Ru(0001), with a quarter layer of O in hcp hollows (2×2), surface Ru atom (bonded to O and 9 Ru, and to Zn of the adsorbate; 1.1 Å below the adsorbate-free surface's top heavy atom; one of 3 alike) beside reacted ZnMe2 (split into CH3Zn (on Ru) and CH3 (on Ru)), coverage 0.99 per nm² by RPBE ΔSCF on r2SCAN+rVV10 geometries (remark: its lab check passed, but had no case like this; other products may be lower) => Ru 3d5/2 core-level binding energy (CLBE, Fermi-level reference, aligned to one measured peak) 279.99 eV, Ru 3d5/2 BE shift from the substrate signal 0.00 eV